Simulation summary

Task: estimate the transition-state theory on r2SCAN+rVV10 result for the reaction HfCp(OMe)3 → C8H13HfO3* + H* (by C-H scission; HfCp(OMe)3 = (cyclopentadienyl)trimethoxohafnium) at a full inhibitor layer of butanethiol (bound by BuSH → C4H9S* + ½ H2; 6.1 per nm²), less one molecule per cell, on clean W(110) (cell footprint 1.48 nm², gas pressure set to 10 Pa) (remark: not checked against measurements; an unconfirmed saddle; assumes that the H is carried off; the inhibitors move aside, over an unknown barrier; the reference layer relaxed to a lower form; with estimated vibrations).
Answer: log10 of net reaction events per site per second at 150 °C, disregarding competing reactions -19.9, log10 of net reaction events per site per second at 250 °C, disregarding competing reactions -17.5 and log10 of net reaction events per site per second at 350 °C, disregarding competing reactions -15.9

Q: What does transition-state theory on r2SCAN+rVV10 give for the reaction [C6H6N]* + Ru(acac)2(CO)2 → [C6H6N]Ru(acac)2(CO)* + CO (Ru(acac)2(CO)2 = bis(acetylacetonato)dicarbonylruthenium) at a full inhibitor layer of aniline (bound by aniline → C6H6N* + ½ H2; 4.5 per nm²), less one molecule per cell, on pristine (100) surface of TiN (cell footprint 1.78 nm², gas pressure set to 10 Pa) (remark: not checked against measurements; with estimated vibrations)?
A: The log10 of net reaction events per site per second at 150 °C, disregarding competing reactions is -26.7, the log10 of net reaction events per site per second at 250 °C, disregarding competing reactions is -22.6 and the log10 of net reaction events per site per second at 350 °C, disregarding competing reactions is -19.8.

Q: What does transition-state theory on rev-vdW-DF2//r2SCAN+rVV10 give for the reaction Ru(chd)(CO)3 → Ru(chd)(CO)2* + CO* (Ru(chd)(CO)3 = tricarbonyl(1,3-cyclohexadiene)ruthenium) at a full inhibitor layer of 3-hexyne (bound by hexyne → C6H9* + ½ H2; 2.7 per nm²), less one molecule per cell, on clean Cu(111) (cell footprint 1.48 nm², gas pressure set to 10 Pa) (remark: not checked against measurements; the inhibitors move aside, over an unknown barrier; the product can fall back, so it assumes a further step that takes 1 s; with estimated vibrations)?
A: The log10 of net reaction events per site per second at 150 °C, disregarding competing reactions is -5.7, the log10 of net reaction events per site per second at 250 °C, disregarding competing reactions is -7.4 and the log10 of net reaction events per site per second at 350 °C, disregarding competing reactions is -8.4.

Q: What does transition-state theory on rev-vdW-DF2//r2SCAN+rVV10 give for the reaction Hf(NMe2)4 → C8H23HfN4* + H* (by C-H scission; Hf(NMe2)4 = tetrakis(dimethylamido)hafnium) at a full inhibitor layer of 1-hexene (bound by BuCHCH2 → C6H11* + ½ H2; 4.4 per nm²) on clean Ru(0001) (cell footprint 1.57 nm², gas pressure set to 10 Pa) (remark: not checked against measurements; assumes that the H is carried off; the inhibitors move aside, over an unknown barrier; with estimated vibrations)?
A: The log10 of net reaction events per site per second at 150 °C, disregarding competing reactions is -31.5, the log10 of net reaction events per site per second at 250 °C, disregarding competing reactions is -26.7 and the log10 of net reaction events per site per second at 350 °C, disregarding competing reactions is -23.5.

Task: estimate the transition-state theory on optB88-vdW//r2SCAN+rVV10 result for the reaction O-H* + CoCp(CO)2 → O-Co(CO)2* + CpH (CoCp(CO)2 = dicarbonyl(cyclopentadienyl)cobalt) on a-HfO2 with an OH site density of 6.7 sites/nm² (cell footprint 1.19 nm², gas pressure set to 10 Pa) (remark: r2SCAN+rVV10 missed its lab check on sticking probabilities; one patch of a glass that a learned potential made; other bonds change too; the saddle may be that of another motion; with estimated vibrations).
Answer: log10 of net reaction events per site per second at 150 °C, disregarding competing reactions -10.4, log10 of net reaction events per site per second at 250 °C, disregarding competing reactions -8.6, log10 of net reaction events per site per second at 350 °C, disregarding competing reactions -7.3 and log10 of net reaction events per site per second at 450 °C, disregarding competing reactions -6.4

Q: What does transition-state theory on optB88-vdW//r2SCAN+rVV10 give for the reaction N-H* + Ru(EtCp)2 → N-Ru(EtCp)* + EtCpH (Ru(EtCp)2 = bis(ethylcyclopentadienyl)ruthenium) at a full inhibitor layer of butanethiol (bound by BuSH + NH2* → C4H9S* + NH3; 3.4 per nm²), less one molecule per cell, on NH2/H-terminated Si(100)-(2×1) (one of each per dimer, all NH2 on the same side of the dimer row) (cell footprint 1.18 nm², gas pressure set to 10 Pa) (remark: not checked against measurements; crowded by its periodic images; with estimated vibrations)?
A: The log10 of net reaction events per site per second at 150 °C, disregarding competing reactions is -28.0, the log10 of net reaction events per site per second at 250 °C, disregarding competing reactions is -21.8 and the log10 of net reaction events per site per second at 350 °C, disregarding competing reactions is -18.8.

Q: What does transition-state theory on rev-vdW-DF2//r2SCAN+rVV10 give for the reaction O-H* + Ru(EtCp)2 → O-Ru(EtCp)* + EtCpH (Ru(EtCp)2 = bis(ethylcyclopentadienyl)ruthenium) on Si0.5Ge0.5(100):OH,H with OH on Si and H on Ge in each dimer, alternating sides along the row (cell footprint 1.22 nm², gas pressure set to 10 Pa) (remark: this method missed its lab check on sticking probabilities; an upper limit; one random arrangement of the alloy)?
A: The log10 of net reaction events per site per second at 150 °C, disregarding competing reactions is -14.8, the log10 of net reaction events per site per second at 250 °C, disregarding competing reactions is -12.4, the log10 of net reaction events per site per second at 350 °C, disregarding competing reactions is -10.7 and the log10 of net reaction events per site per second at 450 °C, disregarding competing reactions is -9.5.

Q: What does transition-state theory on optB88-vdW//r2SCAN+rVV10 give for the reaction Hf(NMe2)4 → C8H23HfN4* + H* (by C-H scission, on the surface's metal atoms; Hf(NMe2)4 = tetrakis(dimethylamido)hafnium) at a full inhibitor layer of aniline (bound by aniline → C6H6N* + ½ H2; 3.9 per nm²), less one molecule per cell, on bare cubic TaN(100), distorted (1.54 nm² cell, gas at 10 Pa) (remark: not checked against measurements; from a constrained structure, not a true saddle; its electronic state is in doubt; the ideal slab's distortion is peculiar to this cell; with estimated vibrations)?
A: The log10 of net reaction events per site per second at 150 °C, disregarding competing reactions is -8.7, the log10 of net reaction events per site per second at 250 °C, disregarding competing reactions is -8.7 and the log10 of net reaction events per site per second at 350 °C, disregarding competing reactions is -8.7.

Q: What does transition-state theory on rev-vdW-DF2//r2SCAN+rVV10 give for the reaction Mo(MeCp)(CO)2(NO) → Mo(CO)2(NO)* + MeCp* (Mo(MeCp)(CO)2(NO) = dicarbonyl(methylcyclopentadienyl)(nitrosyl)molybdenum) on OH-terminated a-WO3 (4.1 OH/nm²) as a model for tungsten native oxide (cell footprint 1.46 nm², gas pressure set to 10 Pa) (remark: this method missed its lab check on sticking probabilities; from a constrained structure, not a true saddle; one patch of a glass that a learned potential made; the product can fall back, so it assumes a further step that takes 1 s; with estimated vibrations)?
A: The log10 of net reaction events per site per second at 150 °C, disregarding competing reactions is -19.8, the log10 of net reaction events per site per second at 250 °C, disregarding competing reactions is -18.8, the log10 of net reaction events per site per second at 350 °C, disregarding competing reactions is -18.1 and the log10 of net reaction events per site per second at 450 °C, disregarding competing reactions is -17.6.

Task: estimate the transition-state theory on HSE06-D3(BJ)//r2SCAN+rVV10 result for the reaction O-H* + Ir(acac)3 → O-Ir(acac)2* + Hacac (Ir(acac)3 = tris(acetylacetonato)iridium) at a full inhibitor layer of (dimethylamino)trimethylsilane (bound by SiMe3(NMe2) + H* → SiC3H9* + C2H7N; 0.7 per nm²) on methylated a-SiO2 slab modeling SiOCH, bearing 2.8 Si-CH3 groups and 1.4 OH groups per nm² (cell footprint 1.45 nm², gas pressure set to 10 Pa) (remark: not checked against measurements; crowded by its periodic images; one patch of a glass that a learned potential made; the slab may have a lower form; with estimated vibrations).
Answer: log10 of net reaction events per site per second at 250 °C, disregarding competing reactions -20.2 and log10 of net reaction events per site per second at 350 °C, disregarding competing reactions -16.9

Q: What does transition-state theory on ωB97M-V//r2SCAN+rVV10 give for the reaction MoOCl3* + H2 → MoHOCl2* + HCl on (0001)-oriented AlN (uppermost Al sites ¾ NH2, ¼ NH3) with N-bound MoOCl3 left by HCl elimination between MoOCl4 and a surface N-H group (cell footprint 1.00 nm², gas pressure set to 10 Pa) (remark: not checked against measurements; the polar slab has an unscreened field; the precursor's own reaction is doubtful)?
A: The log10 of net reaction events per site per second at 150 °C, disregarding competing reactions is -10.1, the log10 of net reaction events per site per second at 250 °C, disregarding competing reactions is -7.6, the log10 of net reaction events per site per second at 350 °C, disregarding competing reactions is -5.9 and the log10 of net reaction events per site per second at 450 °C, disregarding competing reactions is -4.6.

Task: estimate the transition-state theory on ωB97M-V//r2SCAN+rVV10 result for the reaction N-[C6H12BO2]* + HfCl4 → N-HfCl3* + [C6H12BO2]Cl at a full inhibitor layer of pinacolborane (bound by HBpin + H* → BC6H12O2* + H2; 1.7 per nm²), less one molecule per cell, on a-Si3N4 with an areal density of 4.3 per nm² for NH2 and 4.3 per nm² for NH (cell footprint 1.16 nm², gas pressure set to 10 Pa) (remark: not checked against measurements; its edge-sharing tetrahedra may be unusually reactive; one patch of a glass that a learned potential made; the slab has a lower form; with estimated vibrations).
Answer: log10 of net reaction events per site per second at 150 °C, disregarding competing reactions -14.3, log10 of net reaction events per site per second at 250 °C, disregarding competing reactions -9.0 and log10 of net reaction events per site per second at 350 °C, disregarding competing reactions -5.5

Q: What does transition-state theory on r2SCAN+rVV10 give for the reaction [C2H5O]* + Hf(NMe2)4 → NMe2* + [C2H5O]Hf(NMe2)3 (Hf(NMe2)4 = tetrakis(dimethylamido)hafnium) at a full inhibitor layer of ethanol (bound by EtOH → C2H5O* + H*; 5.1 per nm²) on bare C54-phase TiSi2(001) (cell footprint 1.57 nm², gas pressure set to 10 Pa) (remark: not checked against measurements; a surface atom is drawn up, over an unknown barrier; from a constrained structure, not a true saddle; includes a rearrangement of the surface; the slab has a lower form; the top may be a constrained point on the way into the layer; with estimated vibrations)?
A: The log10 of net reaction events per site per second at 150 °C, disregarding competing reactions is -12.1, the log10 of net reaction events per site per second at 250 °C, disregarding competing reactions is -11.1 and the log10 of net reaction events per site per second at 350 °C, disregarding competing reactions is -10.5.

Q: What does transition-state theory on HSE06-D3(BJ)//r2SCAN+rVV10 give for the reaction RuEt(CO)2* + H2 → RuH(CO)2* + C2H6 on amorphous Al2O3 with 7.2 OH per nm², carrying the product of O-H* + RuCpEt(CO)2 → O-RuEt(CO)2* + CpH (cell footprint 1.11 nm², gas pressure set to 10 Pa) (remark: not checked against measurements; a higher saddle may lie on the way; one patch of a glass that a learned potential made; the precursor's own reaction is doubtful; the slab has a lower form)?
A: The log10 of net reaction events per site per second at 150 °C, disregarding competing reactions is -3.3, the log10 of net reaction events per site per second at 250 °C, disregarding competing reactions is -2.2, the log10 of net reaction events per site per second at 350 °C, disregarding competing reactions is -1.5 and the log10 of net reaction events per site per second at 450 °C, disregarding competing reactions is -0.9.

Q: What does transition-state theory on HSE06-D3(BJ)//r2SCAN+rVV10 give for the reaction C2H5O* → C2H4 + OH* at a full inhibitor layer of ethanol (bound by EtOH + OH* → C2H5O* + H2O; 5.7 per nm²) on wz-CoO(0001) with 5.7 bridging OH nm⁻², as a model of the native oxide on cobalt (cell footprint 1.40 nm²) (remark: r2SCAN+rVV10 missed its lab check on layers' densities and losses; the initial surface has a lower form; the loss may only thin the layer; the reference surface relaxed to a lower form; with estimated vibrations)?
A: The log10 of net reaction events per site per second at 150 °C, disregarding competing reactions is -9.5, the log10 of net reaction events per site per second at 250 °C, disregarding competing reactions is -5.1, the log10 of net reaction events per site per second at 350 °C, disregarding competing reactions is -2.1 and the log10 of net reaction events per site per second at 450 °C, disregarding competing reactions is 0.1.

Task: estimate the transition-state theory on HSE06-D3(BJ)//r2SCAN+rVV10 result for the reaction O-H* + Ru(dmbd)(CO)3 → O-Ru(CO)3(dmbd·H)* (Ru(dmbd)(CO)3 = tricarbonyl(2,3-dimethylbutadiene)ruthenium) on 4H-SiC(0001) surface with one OH group bonded to each topmost Si (cell footprint 0.98 nm², gas pressure set to 10 Pa) (remark: r2SCAN+rVV10 missed its lab check on sticking probabilities; on the hexagonally stacked one of this polytype's two terraces; the product can fall back, so it assumes a further step that takes 1 s; with estimated vibrations).
Answer: log10 of net reaction events per site per second at 150 °C, disregarding competing reactions -26.9, log10 of net reaction events per site per second at 250 °C, disregarding competing reactions -24.8, log10 of net reaction events per site per second at 350 °C, disregarding competing reactions -23.4 and log10 of net reaction events per site per second at 450 °C, disregarding competing reactions -22.4

Q: What does transition-state theory on HSE06-D3(BJ)//r2SCAN+rVV10 give for the reaction O-H* + MoCl5 → O-MoCl4* + HCl at a full inhibitor layer of (dimethylamino)trimethylsilane (bound by SiMe3(NMe2) + H* → SiC3H9* + C2H7N; 2.7 per nm²), less one molecule per cell, on amorphous MoO3 with 4.1 OH/nm² (model of the native oxide on Mo) (cell footprint 1.46 nm², gas pressure set to 10 Pa) (remark: not checked against measurements; from a constrained structure, not a true saddle; one patch of a glass that a learned potential made; the products lie above the transition state; with estimated vibrations)?
A: The log10 of net reaction events per site per second at 250 °C, disregarding competing reactions is 1.8, the log10 of net reaction events per site per second at 400 °C, disregarding competing reactions is 1.3 and the log10 of net reaction events per site per second at 550 °C, disregarding competing reactions is 1.1.

Task: estimate the transition-state theory on rev-vdW-DF2//r2SCAN+rVV10 result for the reaction Ru(acac)2(CO)* + H2 → RuH(acac)(CO)* + Hacac on amorphous TiO2 with 4.1 OH per nm², carrying the product of Ru(acac)2(CO)2 → Ru(acac)2(CO)* + CO (cell footprint 1.46 nm², gas pressure set to 10 Pa) (remark: not checked against measurements; one patch of a glass that a learned potential made).
Answer: log10 of net reaction events per site per second at 150 °C, disregarding competing reactions -9.4, log10 of net reaction events per site per second at 250 °C, disregarding competing reactions -7.3, log10 of net reaction events per site per second at 350 °C, disregarding competing reactions -5.9 and log10 of net reaction events per site per second at 450 °C, disregarding competing reactions -4.8

Q: What does transition-state theory on rev-vdW-DF2//r2SCAN+rVV10 give for the reaction MoO2Cl2 → MoOCl2* + O* at a full inhibitor layer of (dimethylamino)trimethylsilane (bound by SiMe3(NMe2) → SiC5H14N* + ½ H2; 2.0 per nm²) on clean Rh(111) (cell footprint 0.99 nm², gas pressure set to 10 Pa) (remark: not checked against measurements; its electronic state is in doubt; r2SCAN+rVV10's magnetism here may be an artefact; the inhibitors move aside, over an unknown barrier; the product can fall back, so it assumes a further step that takes 1 s; with estimated vibrations)?
A: The log10 of net reaction events per site per second at 250 °C, disregarding competing reactions is -3.9, the log10 of net reaction events per site per second at 400 °C, disregarding competing reactions is -4.5 and the log10 of net reaction events per site per second at 550 °C, disregarding competing reactions is -6.0.

Q: What does transition-state theory on r2SCAN+rVV10 give for the reaction HfCl4 → HfCl3* + Cl* at a full inhibitor layer of trimethoxy(propyl)silane (bound by Si(nPr)(OMe)3 → SiC6H15O3* + ½ H2; 1.8 per nm²) on bare Pt(111) (1.67 nm² cell, gas at 10 Pa) (remark: not checked against measurements; from a constrained structure, not a true saddle; the product can fall back, so it assumes a further step that takes 1 s; the top may be a constrained point on the way into the layer; with estimated vibrations)?
A: The log10 of net reaction events per site per second at 150 °C, disregarding competing reactions is -0.2 and the log10 of net reaction events per site per second at 250 °C, disregarding competing reactions is -0.5.

Q: What does transition-state theory on optB88-vdW//r2SCAN+rVV10 give for the reaction CoCp2 → C10H9Co* + H* (by C-H scission; CoCp2 = bis(cyclopentadienyl)cobalt) at a full inhibitor layer of butanethiol (bound by BuSH → C4H9S* + ½ H2; 6.1 per nm²), less one molecule per cell, on clean Co(0001) (cell footprint 1.47 nm², gas pressure set to 10 Pa) (remark: not checked against measurements; a higher saddle may lie on the way; an unconfirmed saddle; assumes that the H is carried off; its electronic state is in doubt; with estimated vibrations)?
A: The log10 of net reaction events per site per second at 150 °C, disregarding competing reactions is -10.7, the log10 of net reaction events per site per second at 250 °C, disregarding competing reactions is -8.9 and the log10 of net reaction events per site per second at 350 °C, disregarding competing reactions is -7.7.

Task: estimate the transition-state theory on r2SCAN+rVV10 result for the reaction MoO2Cl2 → MoOCl2* + O* at a full inhibitor layer of CF3C2H4SH (bound by CF3C2H4SH → C3H4SF3* + ½ H2; 5.9 per nm²) on clean Mo(110) (cell footprint 1.54 nm², gas pressure set to 10 Pa) (remark: not checked against measurements; from a constrained structure, not a true saddle; the final products' energy is unknown; the top may be a constrained point on the way into the layer; with estimated vibrations).
Answer: log10 of net reaction events per site per second at 250 °C, disregarding competing reactions -35.9, log10 of net reaction events per site per second at 400 °C, disregarding competing reactions -28.1 and log10 of net reaction events per site per second at 550 °C, disregarding competing reactions -23.1